* orthorhombic CrLaGe2 (space group Cmcm, #63): DFT (PBEsol) density 6.733 g/cc, mean nearest-neighbor separation 2.663 Å, lattice parameter a 4.432 Å, b 17.00 Å, lattice parameter c 4.401 Å, mean La-site bond distance (CN = 15) 3.349 Å